| Formula | Space group | System | Functional | Remark | Result | experimental value |
|---|---|---|---|---|---|---|
| VMnB4 | Pmmm | +1.2% biaxial strain parallel to (100) | MACE-MPA-0 (machine-learned potential) | - | energy relative to the unstrained structure 3.434 meV per atom; average in-plane stress (tensile positive) 5.874 GPa | - |
| Ti2Sn3S5Se5 | P3m1 | +1.5% biaxial strain parallel to (0001) | optB88-vdW | doubtful: the gap is so narrow that the bands may be crossed or inverted | computed minimum direct band gap 0.089 eV | - |
| ordered Ga0.25Al0.75As | R3m | - | HSE03 | - | computed electronic band gap 1.7 eV | Ga0.25Al0.75As (alloy, F-43m): band gap 2.0 eV (300 K, indirect, Schottky barrier photoresponse) |
| HfSnO4 | P-4m2 | - | BLYP | - | formation energy from the elements -2.5 eV per atom | - |